{"formula": "rhombohedral Ba2BiSbO6(11-20)/hexagonal MoSe2(0001) junction", "xc": "r2SCAN+rVV10 with HSE06 band edges", "valence-band offset (Ba2BiSbO6 minus MoSe2) [eV]": -0.429, "conduction-band offset (Ba2BiSbO6 minus MoSe2) [eV]": 0.871}